DFT results

Calculations on an O atom (bonded to 1 Ga and 2 Zn at 1.82 to 2.07 Å) in amorphous InGaZnO4 of low density (5.24 g/cm³) (defect-free, quenched sample 6) with HSE06 on r²SCAN geometries (remark: such values missed their lab check; a learned potential made the glass) yield a ¹⁷O quadrupolar coupling constant C_Q of 4.73 MHz.

With LAK on r²SCAN geometries, we obtain for an O atom (bonded to 3 Ga at 1.83 to 1.95 Å) in a-InGaZnO (In:Ga:Zn = 1:2:1) (defect-free, melt-quenched sample 2) (remark: such values missed their lab check; a learned potential made the glass) a ¹⁷O quadrupolar coupling constant C_Q of 4.67 MHz.